Simulation summary

## BaCuSF [P4/nmm], Cu vacancy
r²SCAN with HSE06 band edges results
acceptor ionization energy (0/-): 0.12 eV
(0/-) defect level below the bottom of the conduction band: 2.64 eV

## HT-clinoenstatite MgSiO3, Ce_Mg center, Wyckoff position 4e at (0, 0.74, 0.25)
r²SCAN with HSE06 band edges results
remark: further charges may be stable
(2+/+) defect level above the top of the valence band: 1.98 eV
(2+/+) defect level below the bottom of the conduction band: 4.60 eV
(+/0) defect level above the top of the valence band: 6.24 eV
donor ionization energy (+/0): 0.34 eV

## SmNaSe2 [R-3m], Sm_Na center
r²SCAN+rVV10 with HSE06 band edges results
remark: further charges may be stable; 4f levels left out
(2+/+) defect level above the top of the valence band: 2.40 eV
(2+/+) defect level below the bottom of the conduction band: 0.14 eV
(+/0) defect level above the top of the valence band: 2.50 eV
donor ionization energy (+/0): 0.04 eV

## CdGaSbS [R3m], S vacancy
r²SCAN+rVV10 with HSE06 band edges results
acceptor ionization energy (0/-): 0.87 eV
(0/-) defect level below the bottom of the conduction band: 0.04 eV
(-/2-) defect level above the top of the valence band: 0.89 eV
(-/2-) defect level below the bottom of the conduction band: 0.02 eV

## O'-form P2O5, C_O center, Wyckoff 8d, x = 0.13, y = 0.0, z = 0.29
hybrid DFT (HSE06) results
(-/2-) defect level above the top of the valence band: 5.21 eV
(-/2-) defect level below the bottom of the conduction band: 2.22 eV

## AlIn2N3 [Cmc21], H_i center
hybrid DFT (HSE06) results
(+/0) defect level above the top of the valence band: 2.04 eV
donor ionization energy (+/0): 0.02 eV

## β-Ga2O3, Ge_Ga–O_i
PBE0 results
(2+/+) defect level above the top of the valence band: 1.24 eV
(+/-) defect level above the top of the valence band: 3.08 eV

## zircon-type ScAsO4 [I41/amd], Si_As center
hybrid DFT (HSE06) results
remark: further charges may be stable
(+/0) defect level above the top of the valence band: 0.40 eV
donor ionization energy (+/0): 5.60 eV
acceptor ionization energy (0/-): 1.00 eV
(0/-) defect level below the bottom of the conduction band: 5.01 eV

## Si, Pt_Si–C_i
DFT (r2SCAN) results
remark: Pt_Si–C_i(0) can rearrange into a lower defect; the host may rearrange around Pt_Si–C_i(0); Pt_Si–C_i can rearrange into a lower defect
(+/0) defect level above the top of the valence band: 0.12 eV
acceptor ionization energy (0/-): 0.55 eV

## β-GeS2 [P21/c], Cl_S center, Wyckoff position 4e at (0.22, 0.04, 0.38)
hybrid DFT (HSE06) results
(+/0) defect level above the top of the valence band: 2.16 eV
donor ionization energy (+/0): 1.31 eV
acceptor ionization energy (0/-): 2.44 eV
(0/-) defect level below the bottom of the conduction band: 1.03 eV

## GaZnAgS3 [Cm], H_i center
hybrid DFT (HSE06) results
(+/-) defect level above the top of the valence band: 1.68 eV
(+/-) defect level below the bottom of the conduction band: 0.26 eV

## Zr5Ti7O24 [Pc], Nb on Zr's site, site 2a at 0 0.08 0
hybrid DFT (HSE06) results
(+/0) defect level above the top of the valence band: 4.01 eV
donor ionization energy (+/0): 0.83 eV

## CaWO4 [I41/a], interstitial W
hybrid DFT (HSE06) results
(+/0) defect level above the top of the valence band: 3.91 eV
donor ionization energy (+/0): 1.77 eV

## CdHgMg2S4 [I-42m], Fe_Mg center
r²SCAN with HSE06 band edges results
remark: further charges may be stable
(+/0) defect level above the top of the valence band: 1.44 eV
donor ionization energy (+/0): 1.15 eV

## SrBa2O3 [Immm], H_i center
hybrid DFT (HSE06) results
(+/-) defect level above the top of the valence band: 2.84 eV
(+/-) defect level below the bottom of the conduction band: 0.70 eV

## NbTmBa2O6 [Fm-3m], H_i center
hybrid DFT (HSE06) results
remark: 4f levels left out
(+/-) defect level above the top of the valence band: 3.96 eV
(+/-) defect level below the bottom of the conduction band: 0.54 eV